According to transition-state theory on optB88-vdW//r2SCAN+rVV10, MoO2Cl2 adsorbed on a full inhibitor layer of (dimethylamino)trimethylsilane (bound by SiMe3(NMe2) + H* → SiC3H9* + C2H7N; 2.5 per nm²) on amorphous HfO2 film surface with an areal OH density of 6.7/nm² (1.19 nm² cell, gas at 10 Pa) (remark: not checked against measurements; one patch of a glass that a learned potential made; with estimated vibrations) has a log10 of the equilibrium fractional coverage by the intact molecule, ignoring reactions (400 °C) of -5.8. According to transition-state theory on rev-vdW-DF2//r2SCAN+rVV10, bis(ethylcyclopentadienyl)ruthenium adsorbed on a full inhibitor layer of benzenethiol (bound by PhSH → C6H5S* + ½ H2; 5.4 per nm²), less one molecule per cell, on clean Cu(111) (1.48 nm² cell, gas at 10 Pa) (remark: not checked against measurements; with estimated vibrations) has a log10 of the equilibrium fractional coverage by the intact molecule, ignoring reactions (250 °C) of -10.2. According to transition-state theory on optB88-vdW//r2SCAN+rVV10, dichlorobis(cyclopentadienyl)hafnium adsorbed on Cu2O(100) with 5.6 bridging OH per 100 Å² (model for the native oxide on copper) (1.43 nm² cell, gas at 10 Pa) (remark: not checked against measurements) has a log10 of the equilibrium fractional coverage by the intact molecule, ignoring reactions (250 °C) of -4.0. According to transition-state theory on r2SCAN+rVV10, bis(2,4-dimethylpentadienyl)ruthenium adsorbed on a-Si3N4 with 4.3 NH2/nm² and 4.3 NH/nm² (1.16 nm² cell, gas at 10 Pa) (remark: not checked against measurements; one patch of a glass that a learned potential made; the slab has a lower form) has a log10 of the equilibrium fractional coverage by the intact molecule, ignoring reactions (250 °C) of -6.1. At the transition-state theory on optB88-vdW//r2SCAN+rVV10 level, dicarbonyl(cyclopentadienyl)(ethyl)ruthenium adsorbed on a full inhibitor layer of (dimethylamino)trimethylsilane (bound by SiMe3(NMe2) → SiC5H14N* + ½ H2; 1.9 per nm²) on clean Ru(0001) (1.57 nm² cell, gas at 10 Pa) (remark: not checked against measurements; with estimated vibrations) shows a log10 of the equilibrium fractional coverage by the intact molecule, ignoring reactions (250 °C) of -8.5. At the transition-state theory on optB88-vdW//r2SCAN+rVV10 level, bis(cyclopentadienyl)cobalt adsorbed on amorphous SiO2 film surface with an areal OH density of 4.1/nm² (1.45 nm² cell, gas at 10 Pa) (remark: not checked against measurements; one patch of a glass that a learned potential made; the slab has a lower form) shows a log10 of the equilibrium fractional coverage by the intact molecule, ignoring reactions (250 °C) of -3.6. At the transition-state theory on rev-vdW-DF2//r2SCAN+rVV10 level, bis(ethylcyclopentadienyl)ruthenium adsorbed on a full inhibitor layer of thiophene (bound by thiophene → C4H3S* + ½ H2; 3.9 per nm²) on clean TiN(100) surface (1.78 nm² cell, gas at 10 Pa) (remark: not checked against measurements; with estimated vibrations) shows a log10 of the equilibrium fractional coverage by the intact molecule, ignoring reactions (250 °C) of -7.5. At the transition-state theory on r2SCAN+rVV10 level, Mo(CO)6 adsorbed on a full inhibitor layer of acetylacetone (enol) (bound by Hacac → C5H7O2* + ½ H2; 2.7 per nm²), less one molecule per cell, on bare W(110) (1.48 nm² cell, gas at 10 Pa) (remark: not checked against measurements; the adsorbed molecule has taken so much charge that it has all but reacted; with estimated vibrations) shows a log10 of the equilibrium fractional coverage by the intact molecule, ignoring reactions (250 °C) of 0.0.